DFT results

PBEsol run on (1 0 0) CoAl2TeO8 surface (space group Cmmm, #65), t_film = 9.2 Å (remark: doubtful) finished: work function φ = 7.3 eV
HSE06 run on (0001) Co3Ga4 surface (space group R-3m, #166), t_film = 12.8 Å finished: work function φ = 4.5 eV
r²SCAN run on Sc3Ru2Pt (space group P4/mmm), (101) surface, 12.2 Å film finished: work function φ = 3.3 eV
r²SCAN run on Mg3Y3CuSi2 (space group P-62m), (10-10) surface, 12.4 Å film finished: work function φ = 3.0 eV
HSE06 run on (1 1 0) Ti2Nb2CN3 surface (space group P4/mmm, #123), t_film = 10.8 Å finished: work function φ = 3.0 eV
PBEsol run on Rh2In9 (space group P21/c), (001) surface, 4.8 Å film finished: work function φ = 4.1 eV
r²SCAN run on (1 1 0) NiAu4Cu5 surface (space group P4/mmm, #123), t_film = 8.2 Å finished: work function φ = 4.9 eV
v2-sregTM run on MoCo3Al2 (space group P4/mmm), (101) surface, 10.5 Å film finished: work function φ = 4.2 eV
r2SCAN+SOC run on HfTa3C2As2 (space group P3m1), (11-20) surface, 6.6 Å film finished: work function φ = 4.2 eV
PBEsol run on MnAuAg (space group I4mm), (100) surface, 8.3 Å film finished: work function φ = 4.3 eV
HSE06 run on Ru2Co3, film, in (100) orientation,, ≈11-Å-thick layer, film plane {211} in the underlying cubic frame, outermost Ru exchanged for Cu (remark: doubtful) finished: work function φ = 4.3 eV
HISS run on (11-20) NiCuAl3 surface (space group R3m, #160), t_film = 8.3 Å finished: work function φ = 4.3 eV
r²SCAN run on (0 0 1) Mg2YPd surface (space group Cmcm, #63), t_film = 12.4 Å finished: work function φ = 3.2 eV
PBEsol run on (11-20) ZrAgAl surface (space group P-6m2, #187), t_film = 6.7 Å finished: work function φ = 4.3 eV
PBEsol run on (1 0 0) RuRh3 surface (space group I4/mmm, #139), t_film = 9.4 Å finished: work function φ = 5.1 eV
HISS run on (1 0 0) Ba2UCuO6 surface (space group I4/m, #87), t_film = 8.5 Å (remark: doubtful) finished: work function φ = 5.2 eV